Simulation summary

compound & system & functional & remark & ETS − EIS, with the adsorbed state as initial state (IS) [eV] \\
\hline
pristine (100) surface of TiN & reaction [C5H7O2]* + RuCpEt(CO)2 → Et* + [C5H7O2]Ru(C5H5)(CO)2* (RuCpEt(CO)2 = dicarbonyl(cyclopentadienyl)(ethyl)ruthenium) at a full inhibitor layer of acetylacetone (enol) (bound by Hacac → C5H7O2* + ½ H2; 3.4 per nm²), supercell area of 1.78 nm² & r2SCAN+rVV10 & not checked against measurements; from a constrained structure, not a true saddle; its electronic state is in doubt & 4.71 \\